{"compound": "electron-impact cracking of BH(OH) gas to BH⁺ + OH + 2e⁻", "method": "r2SCAN-D4//ωB97X-D3(BJ)", "remark": "not checked against measurements", "0 K thermochemical threshold energy [eV]": 15.33}
{"compound": "amorphous phase of In-Ga-Zn-O with 1:1:2 cation stoichiometry", "system": "O atom (neighbours Zn at 1.95 Å (which has 4 O), Zn at 1.99 Å (4 O), In at 2.18 Å (5 O), In at 2.40 Å (5 O); 2.5 Å from the defect) at interstitial H (charge 0; as H on metal; nearest metals Zn at 1.7 Å, Zn at 1.7 Å, Ga at 2.7 Å, Zn at 3.1 Å and In at 3.2 Å)", "method": "DFT (r2SCAN)", "remark": "a learned potential made the glass; the structure isn't a minimum in HSE06; this form is never the stable one in HSE06", "s contribution to the local spin moment in the PAW sphere [electrons]": 0.003, "p contribution to the atom's net spin in its projector augmented-wave (PAW) sphere [electrons]": 0.089}
{"compound": "Si(110) slab with H atoms on the remaining surface sites", "system": "band of the Si-H stretch of SiH bonded to Ge and two Si (one mode per cell) at the reacting site after the step SiH2Cl2(g) → SiHCl2* + H* (at two bonded surface atoms (bare Ge and bare Ge)), supercell cross-section 1.3 nm²", "method": "rev-vdW-DF2", "remark": "the product may have lower forms", "harmonic wavenumber [1/cm]": 2084}
{"compound": "monoclinic zirconium oxide", "space_group": "P2₁/c", "system": "(Oᵢ–Si_Zr) defect complex, q = -2, 3-fold coordinated O site, host O–Zr bond lengths 2.05–2.16 Å", "method": "DFT (r2SCAN)", "remark": "such values missed their lab check", "initial-state O 1s core-level binding energy shift relative to the pristine crystal for an atom 0.5 Å from the defect center [eV]": -0.63, "initial-state O 1s core-level binding energy shift relative to the pristine crystal for an atom 2.2 Å from the defect center [eV]": 0.16, "initial-state O 1s core-level binding energy shift relative to the pristine crystal for an atom 2.3 Å from the defect center [eV]": -0.26, "initial-state O 1s core-level binding energy shift relative to the pristine crystal for an atom 2.4 Å from the defect center [eV]": -0.27, "initial-state O 1s core-level binding energy shift relative to the pristine crystal for an atom 2.5 Å from the defect center [eV]": -0.97, "initial-state O 1s core-level binding energy shift relative to the pristine crystal for an atom 2.8 Å from the defect center [eV]": -0.34}
{"compound": "Ru_5 cluster on the clean MgO(100) surface", "system": "minimum-energy configuration found, non-reacted with the surface", "method": "r2SCAN+rVV10", "remark": "this method missed its lab check", "energy gain per atom on clustering of isolated adatoms (positive if clustering is favourable) [eV]": 2.42, "E_(N−1) + E1 − EN (adsorbed clusters and isolated adatom) [eV]": 3.75, "ΔE per atom relative to bulk metal [eV]": 2.92, "average energy per atom needed to remove all atoms of the cluster from the surface to vacuum as free atoms [eV]": 3.75, "dissociation energy into adsorbed 3-atom and 2-atom clusters [eV]": 4.05}
{"compound": "a bilayer of MoSSe (S-Mo-Se from the bottom) on MoSe2 in AbA BaB stacking", "system": "sites lettered from the bottom, anions in capitals, strained to a common lattice", "method": "HSE06 on r2SCAN+rVV10 geometries", "remark": "not checked against measurements", "VBM energy at K with the top-side vacuum level set to zero [eV]": -4.971, "layer-projected weight of the valence band maximum (VBM) on layer 1 from the bottom [%]": 100, "layer-projected weight of the valence band maximum (VBM) on layer 2 from the bottom [%]": 0.00, "vacuum-aligned CBM at K (top-side vacuum reference) [eV]": -3.808, "wavefunction weight on layer 1 from the bottom at the conduction band edge Ec [%]": 0.00, "wavefunction weight on layer 2 from the bottom at the conduction band edge Ec [%]": 100}
{"compound": "amorphous InGaZnO4 (cooled at 270 K/ps)", "system": "In atom (bonded to 5 O; 2.67 Å from the defect) at an O vacancy holding two H (charge +2; as one H on metal and a hydroxyl; the missing O was bonded to 2 In and 1 Ga; nearest metals Ga at 1.8 Å, In at 2.4 Å, Zn at 2.9 Å, In at 3.0 Å and In at 3.7 Å)", "method": "DFT (r2SCAN)", "remark": "such values missed their lab check, which had only other elements; a learned potential made the glass; the sign means little, as η is near 1", "¹¹⁵In quadrupolar coupling constant C_Q [MHz]": 162, "η (EFG)": 0.96}
{"compound": "free-standing slab model of the anatase (I41/amd) TiO₂ (101) surface containing 4 cation layers", "system": "2×1 cell, with 1 × (O replaced by 2 F) on each face per 39 Å² cell", "method": "one-shot HSE06 on r2SCAN+rVV10 orbitals and geometries", "remark": "not checked against measurements; these methods wrongly put other TiO2 phases below rutile", "energy relative to the bulk rutile (P42/mnm) phase and free HF and H2O at 0 K [meV per cation]": -82.5, "energy of the parent bulk crystal relative to bulk rutile (P42/mnm) [meV per cation]": -90.5}
{"compound": "CHICO(a) → CICO(a) + H(a) on the Ru(0001) facet", "method": "optB88-vdW//rev-vdW-DF2", "remark": "not checked against measurements", "reaction energy for separately adsorbed reactants and products [eV]": 3.30}
{"compound": "the aqueous cleavage of the Si-Si bond of Si(SiH3)(OH)2-SiH3 (a cluster model of silicon) by water (helped by H3PO4)", "system": "3 further explicit waters, etchant at 1 mol/L, direct path with no adduct", "method": "r2SCAN-D4/SMD//B3LYP-D4", "remark": "this method missed its lab check", "reactant-complex free energy at 25 °C, referenced to the free reactants [kJ mol⁻¹]": 8.4, "relative Gibbs free energy of transition state 1 at 25 °C (Si–O bond making, Si–Si bond breaking and H transfer, separated reactants = 0) [kJ mol⁻¹]": 87.4, "free energy at 25 °C of the bond-cleaved intermediate with a new group on the centre, relative to the isolated reactants [kJ mol⁻¹]": 73.3, "Gibbs free energy of TS2 (3 H transfers) relative to the separated reactants at 25 °C [kJ mol⁻¹]": 69.8, "product-complex free energy at 25 °C, referenced to the free reactants [kJ mol⁻¹]": -96.4}
{"compound": "amorphous Ga-Zn oxide (Ga:Zn = 1:5)", "system": "Zn atom (neighbours O at 1.82, 1.89 and 1.95 Å; nearest metal Ga at 2.66 Å; 2.43 Å from the defect) at an O vacancy (charge +2; the missing O was bonded to 4 Zn; nearest metals Zn at 2.4 Å, Zn at 2.5 Å, Zn at 2.5 Å, Zn at 2.7 Å and Zn at 3.6 Å)", "method": "LAK ΔSCF on r2SCAN geometries", "remark": "not checked against measurements; a learned potential made the glass; without the cell's charged background, about 0.2 eV higher per unit of positive charge", "XPS chemical shift ΔEb of the Zn 2p level relative to its mean in the defect-free film [eV]": 1.19}
{"compound": "β-Si3N4", "space_group": "P63/m", "system": "Hf on Si's site next to Mg on Si's site, charge 0, C1 symmetry, local vibrational mode: the 4th highest of 4, mostly of atoms other than the defect's Mg, in a phonon gap", "method": "DFT (r2SCAN)", "remark": "may lie within the host's longitudinal optical band", "kinetic energy fraction of the mode localized on a N atom near the defect": 0.44, "fraction of the mode's kinetic energy on one N atom 2.10 Å from the defect Mg atom": 0.32}
{"compound": "adlayer of Cp on Si-terminated C49-TiSi2(021) (axes a < c < b)", "system": "cell cross-section 1.36 nm^2", "method": "rev-vdW-DF2", "remark": "not checked against measurements", "mean energy of formation per adsorbate from CH₄(g) and H₂(g) at 0.7 per nm² [eV]": 5.28, "mean energy of formation per adsorbate from CH₄(g) and H₂(g) at 1.5 per nm² [eV]": 5.30, "mean energy of formation per adsorbate from CH₄(g) and H₂(g) at 2.2 per nm² [eV]": 5.37, "mean energy of formation per adsorbate from CH₄(g) and H₂(g) at 2.9 per nm² [eV]": 5.40, "mean energy of formation per adsorbate from CH₄(g) and H₂(g) at 4.4 per nm² [eV]": 5.64, "mean energy of formation per adsorbate from CH₄(g) and H₂(g) at 5.2 per nm² [eV]": 5.89}
{"compound": "OH-terminated α-cristobalite SiO₂(101) with 4.9 single Si-OH groups per nm²", "system": "band of the antisymmetric Si-Cl stretch of Cl bonded to Si (mixed with the skeletal bend at Si bonded to three Cl and O; 2 modes per cell) at the reacting site after the step Hf-O-H* + SiCl4 → Hf-O-SiCl3* + HCl (earlier: HfCl4 binds at O-H and loses Cl as HCl, then H2O replaces the grafted group's Cl with OH, releasing HCl (three times)), supercell cross-section 1.6 nm²", "method": "DFT (PBEsol)", "remark": "not checked against measurements; a dipole slope is far from the other methods'; the product may have lower forms; rough, from few k-points", "infrared band strength per cell, summed over the two in-plane axes [km/mol]": 340}
{"compound": "the aqueous cleavage of the Si-O bond of SiF3-OSiF3 (a cluster model of SiO2) by water", "system": "3 further explicit waters, in pure water, associative path", "method": "B3LYP-D4/C-PCM", "remark": "this method missed its lab check", "ΔG(lower → upper point) at T = 25 °C using the barrier-determining pair from ωB97M-V [kJ mol⁻¹]": 22.8}
{"compound": "gaseous Zn(OtBu)2", "system": "name: bis(tert-butoxo)zinc", "method": "ωB97X-D3(BJ)", "Hirshfeld atomic charge of Zn [e]": 0.60, "Hirshfeld charge on each tert-butoxo ligand [e]": -0.30}